Computed values

- FeB-type HfSi, (100) facet, 10.2 Å thick film: PET-OMat-S (machine-learned potential) E_surf 2.30 J/m²